DFT results

Si(111), with one H on each top Si atom, etch step (*Si)SiH2Cl + H2O(g) → *SiH + SiH2Cl(OH)(g) (H2O breaking the last Si-Si back bond), 1.15 nm² cell
functional: ωB97M-V//r2SCAN+rVV10
remark: r2SCAN+rVV10 missed its lab check on barriers
intrinsic activation energy (relative to the adsorbed reactant): 1.46 eV
ΔE_TS (relative to the separated reactants): 1.25 eV
E_a,rev (from the adsorbed products): 2.18 eV
overall barrier height with desorption, max(E_j − E_i) for state j after state i: 1.46 eV

amorphous SiO2 with an OH coverage of 4.1 nm⁻², etch step (*O)SiF3 + HF(g) + HF(g) → *OH + HF(g) + SiF4(g) (HF breaking the last Si-O back bond, with a second HF as the proton's relay; once the site has reacted with 2 HF), at a site where one Si atom starts bonded to F at 1.56, F at 1.57, F at 1.57, O at 1.60 Å, 1.45 nm² cell
functional: ωB97M-V//r2SCAN+rVV10
remark: r2SCAN+rVV10 missed its lab check on barriers; a higher saddle may lie on the way; one patch of a glass that a learned potential made; one site of one small amorphous model; the surface is metastable, as it has a lower form
intrinsic activation energy (relative to the adsorbed reactant): 1.03 eV
ΔE_TS (relative to the separated reactants): 0.10 eV
E_a,rev (from the adsorbed products): 0.85 eV

hydroxylated (-111) surface of monoclinic ZrO2, with 4.5 bridging OH groups per nm², reaction O-H* + hexyne → O-(hexyne·H)* (hexyne = 3-hexyne), 1.33 nm² cell
functional: HSE06-D3(BJ)//r2SCAN+rVV10
remark: r2SCAN+rVV10 missed its lab check on barriers; a lower path may exist
E_a from the adsorbed state: 1.24 eV
saddle-point energy relative to the isolated reactants: 0.29 eV

F-terminated Si0.5Ge0.5(100)-(2×1) with one F per dimer atom, etch step (*Ge)(*Si)SiF2 + HF(g) → (*Ge)SiF3 + *SiH (HF breaking the Si-Si back bond; once the site has reacted with 1 F2), at the Si that starts bonded to F at 1.59, F at 1.59, Si at 2.34 and Ge at 2.38 Å, whose 2.34 Å bond breaks, 1.22 nm² cell
functional: rev-vdW-DF2//r2SCAN+rVV10
remark: r2SCAN+rVV10 missed its lab check on barriers; one random arrangement of the alloy
energy barrier from the adsorbed reactants to the transition state: 1.43 eV
ΔE_TS vs. isolated reactants: 1.00 eV
energy barrier for the reverse reaction: 2.10 eV

bare Ru(0001), reaction Ru(tmm)(CO)3 → C7H5O3Ru* + H* (by C-H scission; Ru(tmm)(CO)3 = tricarbonyl(trimethylenemethane)ruthenium), 1.01 nm² cell
functional: r2SCAN+rVV10
remark: this method missed its lab check on barriers; the adsorbed molecule has a nearly broken bond
E_a from the adsorbed state: 0.54 eV

GaN(0001) with θ(OH) = 0.75 and θ(H2O) = 0.25 per top-layer Ga atom, reaction OH* + BuSH → SBu* + H2O (BuSH = butanethiol), 1.05 nm² cell
functional: rev-vdW-DF2//r2SCAN+rVV10
remark: r2SCAN+rVV10 missed its lab check on barriers; a lower path may exist; other bonds change too; the polar slab has an unscreened field; the slab has a lower form
E_a from the adsorbed state: 1.11 eV
saddle-point energy relative to the isolated reactants: 0.53 eV

amorphous Si3N4 with surface densities of 4.3 NH2 and 4.3 NH per nm², reaction Hhfac → hfac* + H* (by O-H scission, opening one of the surface's Si-N bonds; Hhfac = hexafluoroacetylacetone (enol)), 1.16 nm² cell
functional: ωB97M-V//r2SCAN+rVV10
remark: r2SCAN+rVV10 missed its lab check on barriers; its edge-sharing tetrahedra may be unusually reactive; one patch of a glass that a learned potential made; the slab has a lower form
E_a from the adsorbed state: 0.19 eV
saddle-point energy relative to the isolated reactants: -0.68 eV
largest on-path barrier, referenced to a local minimum along the path: 0.41 eV

clean (100)-oriented TiN surface, reaction Hthd → thd* + H* (by O-H scission, with the H going to the surface's N; Hthd = 2,2,6,6-tetramethyl-3,5-heptanedione (enol)), 1.78 nm² cell
functional: optB88-vdW//r2SCAN+rVV10
remark: r2SCAN+rVV10 missed its lab check on barriers; a structure isn't fully relaxed; the path was followed in a higher electronic state
E_a from the adsorbed state: 0.92 eV
saddle-point energy relative to the isolated reactants: -1.24 eV

otherwise H-terminated In0.25Ga0.75N(0001), reaction Mg(C5H5)2(g) + NH2* → NH(MgC5H5)* + C5H6(g) (exchange with a surface group; the two bonds swap partners) at a surface Ga atom, H on three top atoms in four, a neighbouring Ga bears H, 1.11 nm² cell
functional: HSE06-D3(BJ)//r2SCAN+rVV10
remark: not checked against measurements; a barrierless path may exist; a higher saddle may lie on the way; one random arrangement of the alloy; the saddle covers only a later part of the step
E_a (relative to an intermediate): 1.49 eV
energy of the transition state above the separated reactants: -0.65 eV
reverse barrier from an intermediate: 1.29 eV
overall kinetic barrier for reaction and desorption (largest cumulative climb between any state and a later one): 2.03 eV

otherwise H-covered Si0.25Ge0.75(001)-2×1, strained to the lattice of Si (−3.0%), reaction Cl* + H* → HCl(g) (recombinative desorption) at the two atoms of one dimer (Si-Cl and Si-H), 2.36 nm² cell
functional: HSE06-D3(BJ)//r2SCAN+rVV10 with a ωB97M-V cluster correction
remark: r2SCAN+rVV10 missed its lab check on barriers; no saddle was found; one random arrangement of the alloy
reaction barrier: 3.09 eV

amorphous Al2O3 with 7.2 OH per nm², reaction C4H10O3P* + H2 → BuPO3H2 + H* at a full inhibitor layer of butylphosphonic acid (bound by BuPO3H2 + OH* → PC4H10O3* + H2O; 5.4 per nm²), 1.11 nm² cell
functional: rev-vdW-DF2//r2SCAN+rVV10
remark: r2SCAN+rVV10 missed its lab check on layers' densities and losses; a higher saddle may lie on the way; one patch of a glass that a learned potential made; the reference surface relaxed to a lower form; the slab has a lower form
E_a from the adsorbed state: 1.84 eV
saddle-point energy relative to the isolated reactants: 1.76 eV

β-Ga2O3(010) slab with a fluorinated surface holding 11.6 F per nm², ligand transfer F* + AlCl2(CH3) → Cl* + AlFCl(CH3), which hands Cl to a top Ga atom (originally bonded to 3 F and 2 O), 1.37 nm² cell
functional: HSE06-D3(BJ)//r2SCAN+rVV10
remark: r2SCAN+rVV10 missed its lab check on barriers; a higher saddle may lie on the way; a lower path may exist; the surface is metastable, as it has a lower form
intrinsic activation energy (relative to the adsorbed reactant): 0.72 eV
ΔE_TS (relative to the separated reactants): -1.82 eV
E_a,rev (from the adsorbed products): 0.72 eV
overall barrier height with desorption, max(E_j − E_i) for state j after state i: 1.85 eV